DFT results

With LDA, we obtain for In5AlPSb5 (Cm) (+2% [100] uniaxial strain, lateral dimensions fixed) an elastic strain energy of 2.849 meV per atom and a longitudinal stress in uniaxial tension (+) or compression (−) of 1.470 GPa. With rigid-ion Morse (force field), we obtain for Sc2O3 (R3m) (+0.5% uniaxial deformation along [1-100]) an elastic strain energy of 0.101 meV per atom and a longitudinal stress in uniaxial tension (+) or compression (−) of 0.511 GPa. Calculations on Mo3Ru3Co (R3m) (+3% biaxial (0001) strain at constant perpendicular cell length) with PET-OMat-S (machine-learned potential) yield an elastic strain energy of 42.17 meV per atom and an average in-plane stress (σxx + σyy)/2 (tensile > 0) of 14.59 GPa. With MACE-MPA-0 (machine-learned potential), we obtain for Co3Sn2S2 (R-3m) (+1.5% biaxial strain in the (10-10) plane) an elastic strain energy of 4.273 meV per atom and an average in-plane stress (σxx + σyy)/2 (tensile > 0) of 2.810 GPa. With GGA-PBE, we obtain for LuSi2NbO8 (I-4m2) (-1.5% biaxial strain in the (001) plane) an elastic strain energy of 5.654 meV per atom and an average in-plane stress (σxx + σyy)/2 (tensile > 0) of -5.594 GPa. Calculations on hcp Li (P63/mmc) (+2% [11-20] uniaxial strain, lateral dimensions fixed) with MEAM (force field) yield an elastic strain energy of 0.519 meV per atom and a longitudinal stress in uniaxial tension (+) or compression (−) of 0.380 GPa. With GGA-PBE, we obtain for ordered Hg0.5Zn0.5S0.5Te0.5 (Pmm2) ((001) plane strained biaxially by +0.8%) an elastic strain energy of 0.529 meV per atom and an average in-plane stress (σxx + σyy)/2 (tensile > 0) of 0.411 GPa. With GGA-PBEsol, we obtain for a two-dimensional (2D) nanosheet of MoS2 (+1% equibiaxial in-plane strain) an elastic strain energy of 2.555 meV per atom and an avg. in-plane σ2D (tension > 0) of 1.446 N/m. Calculations on GeSiN2O (Cm) ((001) plane strained biaxially by -1.5%) with CHGNet 0.3.0 (machine-learned potential) yield an elastic strain energy of 3.481 meV per atom and an average in-plane stress (σxx + σyy)/2 (tensile > 0) of -2.729 GPa. With GGA-PBEsol, we obtain for trigonal Te (P3121) (+2.4% uniaxial deformation along [1-100]) an elastic strain energy of 1.461 meV per atom and a longitudinal stress in uniaxial tension (+) or compression (−) of 0.708 GPa. With PET-OMAD-S (machine-learned potential), we obtain for TiO2 (P3221) ((11-20) plane strained biaxially by -2.4%) an elastic strain energy of 3.582 meV per atom and an average in-plane stress (σxx + σyy)/2 (tensile > 0) of -0.828 GPa. Calculations on BaPbSn2O6 (Amm2) ((100) plane strained biaxially by -4.5%) with r²SCAN yield an elastic strain energy of 65.90 meV per atom and an average in-plane stress (σxx + σyy)/2 (tensile > 0) of -18.17 GPa. With PET-MAD-S 1.6 (machine-learned potential), we obtain for a two-dimensional (2D) nanosheet of GeBi2Te4 (+1.5% equibiaxial in-plane strain) an elastic strain energy of 2.638 meV per atom and an avg. in-plane σ2D (tension > 0) of 1.200 N/m. With PBE+D3(BJ), we obtain for ordered Ga0.5Al0.5As0.5Sb0.5 (R3m) ((0001) plane strained biaxially by -1.5%) (remark: doubtful: it includes the strain energy of another functional's geometry) an elastic strain energy of 8.633 meV per atom. With MEAM (force field), we obtain for Cu3Au-type Ni3Pt ((001) plane strained biaxially by +1.5%) an elastic strain energy of 4.166 meV per atom and an average in-plane stress (σxx + σyy)/2 (tensile > 0) of 3.651 GPa. With Stillinger-Weber (force field), we obtain for a two-dimensional (2D) nanosheet of ordered WS1.5Se0.5 (+1.5% equibiaxial in-plane strain) an elastic strain energy of 6.100 meV per atom and an avg. in-plane σ2D (tension > 0) of 2.165 N/m.